First-principles data

compound; space group; system; functional; work function [eV]
Al₄Ni₂NbTa (010); #8; 3.8 Å thick film; PBEsol; 4.2
Sc₅GeTe₄ (100); #87; 13.7 Å thick film; r2SCAN+D3(BJ)-ATM+SOC; 3.2
Au₃Hf₂; -; (110) surface slab, with a thickness of about 7 Å; rev-vdW-DF2; 4.6
Sc3CoIn2; P4/mmm; (110) surface, 6.7 Å film; r2SCAN; 4.0